- β-silicon nitride, hafnium-magnesium pair (Hf_Si–Mg_Si), -2 charge state, slightly distorted from Cs to C1 symmetry: HSE06 at r2SCAN's lattice average distance between the defect Mg atom and 4 neighboring N atoms 1.935 Å